Calculated properties

With MACE-MPA-0 (machine-learned potential), we obtain for Sc4AsS2 in Cmcm a ΔHf of -1.51 eV atom⁻¹.

With r2SCAN+rVV10, we obtain for triclinic Mg4ZnSTe3Se in P1, no. 1 a ΔHf of -1.10 eV atom⁻¹.

With hybrid DFT (HSE06), we obtain for a (0 1 0)-oriented surface of monoclinic BaPt2AsSb in P21/m, no. 11 (6.9 Å thick film) (remark: doubtful: the cell's symmetry or starting geometry may have kept it from a lower structure) an average DOS within approximately ±0.2 eV of the Fermi level of 0.401 states/eV per atom.

With DFT (PBEsol), we obtain for orthorhombic Mn3AlB4 in Pmmm, no. 47 an a-axis lattice constant of 2.796 Å, a b of 2.915 Å and a length of lattice vector c of 8.102 Å.

When SiO2 (amorphous, fused silica) is measured, the mean surface energy is 0.3 J/m² (approximate, solid-vapour). With DFT (r2SCAN), we obtain for a (0 0 1)-oriented surface of alpha-cristobalite SiO2 (8.8 Å thick film) a surface energy γ of 2.22 J/m^2.

With DFT (PBEsol), we obtain for hexagonal Ca2PdAl3 in P63/mmc, no. 194 an average DOS within approximately ±0.4 eV of the Fermi level of 0.441 states/eV per atom.

Calculations on tetragonal Ti2Co3Ni4Al5 in P4mm, no. 99 with BEEF-vdW yield a ΔHf of -0.56 eV atom⁻¹.

Calculations on Al substituting for Ga in InGaSe3 in C2/m (1 in 6) with DFT (r2SCAN) yield a theoretical largest energy gap near the Fermi level of 1.101 eV and a theoretical HOMO-LUMO energy gap ΔEHL of 1.101 eV.